Task: estimate the r2SCAN on HSE06 geometries result for a Cu_Zn-V_O pair in zinc monoxide (charge 0, spin 1/2, about Cs symmetry, nucleus: Zn with 3 O at 2.01 Å, 3.03 Å from the atom with the most spin, mean of 2 alike) (remark: this charge is never the stable one; the isotropic part lacks core polarization).
Answer: isotropic part of the zinc-67 hyperfine coupling -0.37 MHz and Zn-67 anisotropic HFCC A_dip (A∥ = A_iso + 2A_dip) -0.07 MHz

Task: estimate the HSE06 result for a Ca_Ga-Zn_Ga pair in gallium mononitride (charge -1, spin 1/2, about Cs symmetry, nucleus: Zn with 4 N at 2.00 to 2.03 Å, part of the defect, 2.03 Å from the atom with the most spin) (remark: the isotropic part lacks core polarization).
Answer: isotropic part of the zinc-67 hyperfine coupling -22.3 MHz and Zn-67 anisotropic HFCC A_dip (A∥ = A_iso + 2A_dip) 2.77 MHz

Q: What does HSE06 give for N on O's site next to N on O's site in InGaZnO4 (P2/m) (Ga and Zn ordered in rows, charge +2, spin 1, on the O site with 2 Ga and 2 Zn at a mean 1.99 Å and the O site with 3 In and 1 Zn at a mean 2.12 Å, about C1 symmetry, nucleus: Zn with 3 O at 1.89 to 2.02 Å and 2 N at 2.01 to 2.19 Å, 2.01 Å from the atom with the most spin) (remark: the ground state is unsure; the isotropic part lacks core polarization)?
A: The isotropic part of the zinc-67 hyperfine coupling is -12.9 MHz and the Zn-67 anisotropic HFCC A_dip (A∥ = A_iso + 2A_dip) is 2.78 MHz.

Task: estimate the r2SCAN on HSE06 geometries result for a Ti_Al-Zn_Al pair in aluminium nitride (charge +1, spin 1/2, about Cs symmetry, nucleus: Zn with 4 N at 1.95 to 2.21 Å, part of the defect, 2.21 Å from the atom with the most spin) (remark: the isotropic part lacks core polarization).
Answer: isotropic part of the zinc-67 hyperfine coupling -49.0 MHz and Zn-67 anisotropic HFCC A_dip (A∥ = A_iso + 2A_dip) 8.76 MHz